Calculated properties

compound & space group & system & functional & remark & result \\
\hline
Fe$_4$Mn$_3$Pt & P4/mmm, No. 123 & - & PBE & - & density 10.02 g/cm³; mean nearest-neighbour (NN) spacing 2.463 Å; lattice parameter a 5.795 Å; c 2.879 Å; average distance from Mn to its 8 nearest neighbors 2.478 Å \\
Al$_6$CoCu$_2$Ni & P3m1, No. 156 & Li at the Cu position (next to 8 Al and 3 Co), 1 in 6 & LDA & doubtful: it includes the strain energy of another functional's geometry & energy of substitution 0.61 eV \\
CuAu-ordered InGaP2 & P-4m2 & - & GFN1-xTB (tight binding) & - & Voigt–Reuss–Hill shear modulus 32.53 GPa; Young's modulus (Voigt–Reuss–Hill average) 84.90 GPa; formation energy referenced to the F-43m phases of InP and GaP -126 meV per atom; isotropic Poisson ratio (VRH) 0.305; longitudinal sound velocity v$_l$ (polycrystalline) 5.223 km/s; polycrystalline transverse sound velocity 2.767 km/s \\
HfNTi & Cmmm, No. 65 & Pb at the Hf position, 12.5% Pb & r2SCAN & - & lattice parameter a 6.938 Å; length of lattice vector b 7.709 Å; c 3.155 Å; doped-site bond distance d$_{avg}$, averaged over the 3 nearest neighbours 2.525 Å; change in average atomic volume 2.000 % \\
AlAsInSb(11-20) slab & R3m, No. 160 & 4.3 Å film & PET-OMat-S (machine-learned potential) & - & γ$_{surf}$ 0.33 J/m^2 \\
mullite-type Al$_4$Bi$_2$O$_9$ & - & neutral Bi vacancy, 30-atom cell & r2SCAN & - & computed largest energy gap near the Fermi level 3.414 eV; computed energy separation between the highest filled and lowest empty states 0.031 eV \\
Ge$_5$Si$_7$ & P3m1, No. 156 & neutral antisite Ge on the Si sublattice (site 4 of 7), 48-atom cell, Si-rich & PET-OMat-S (machine-learned potential) & - & formation energy E$_f$ -0.05 eV \\
FeNiB2 & P21/m & - & rev-vdW-DF2 & - & computed energy gap 0.00 eV \\